Simulation summary

At the optB88-vdW//rev-vdW-DF2 level, the elementary step N2H4(ad) → NH2NH(ad) + H(ad) on acac-modified Ru(10-15) (ligand density 1.8 nm⁻²) (1.69 nm² cell, acac: acetylacetonate) (remark: the same calculation in rev-vdW-DF2 missed its lab check on clean surfaces' barriers; the clean surface's cell may differ in width) shows a coverage-induced shift of the transition-state energy from its clean-surface value, both relative to the gas phase of -0.22 eV.